Calculations on the (010) surface of SrMg2O3 in Immm (8.3 Å film) with HSE06 yield a surface energy σ of 0.98 J m⁻².

Calculations on a Cu2MgBa(11-20) slab in R-3m (4.5 Å thick layer) with TM (remark: doubtful: it includes the strain energy of another functional's geometry) yield a surface energy σ of 0.81 J m⁻².

With r2SCAN, we obtain for the (010) surface of PbCd3Se2Te2 in Amm2 (10.1 Å film) a surface energy σ of 0.17 J m⁻².

With r2SCAN, we obtain for a Fe3Ta2La(101) slab in P4/mmm (11.6 Å thick layer) a surface energy σ of 2.42 J m⁻².

With PBEsol, we obtain for a MoW2Nb(110) slab in F-43m (6.7 Å thick layer) a surface energy σ of 3.36 J m⁻².

Calculations on an AlGaSrSe4(100) slab in P4/nbm (11.5 Å thick layer) with HSE06 yield a surface energy σ of 0.21 J m⁻².

With r2SCAN, we obtain for a NiCaSiGe2(100) slab in I4mm (6.3 Å thick layer) a surface energy σ of 0.91 J m⁻².

With PBEsol, we obtain for a Sn2Pd2Y(100) slab in P4/nmm (4.4 Å thick layer) a surface energy σ of 0.95 J m⁻².

With MACE-MPA-0 (machine-learned potential), we obtain for the (100) surface of Sr2Cu2CoO2S2 in I4/mmm (7.6 Å film) a surface energy σ of 0.63 J m⁻².

Calculations on a rutile-type PdF2(001) slab in P42/mnm (8.7 Å thick layer) with PBEsol yield a surface energy σ of 0.62 J m⁻².

Calculations on the (100) surface of Ba2SrAg in Pnma (12.7 Å film) with r2SCAN yield a surface energy σ of 0.46 J m⁻².

With r2SCAN, we obtain for a GaNi2Zr2Sb(110) slab in I-42d (4.2 Å thick layer) a surface energy σ of 1.86 J m⁻².